Calculations on a fluorine–oxygen defect pair (F_S–O_S) in 2H-molybdenum disulfide (2H, expt. lattice constants, q = 0, Cs defect symmetry) with DFT (PBEsol) yield an average distance between the defect O atom and 3 neighboring Mo atoms of 2.033 Å and an average distance between the defect F atom and 2 neighboring Mo atoms of 2.143 Å.